DFT results

DFT (r2SCAN) run on LiBi(CO3)2 (space group R-3, #148) finished: magnitude of the O quadrupole coupling constant = 7.11 MHz, position of the highest-frequency peak in the oxygen NQR spectrum = 1.91 MHz
r2SCAN+U run on BaMgTiF7 (space group P21/c) finished: magnitude of the Mg quadrupole coupling constant = 4.03 MHz, position of the highest-frequency peak in the magnesium NQR spectrum = 1.19 MHz, principal component of the electric field gradient at the titanium site = 6.33 ×10²¹ V/m², Ti quadrupolar asymmetry parameter ηQ = 0.10, magnitude of the Ti quadrupole coupling constant = 37.8 MHz, position of the highest-frequency peak in the titanium NQR spectrum = 8.09 MHz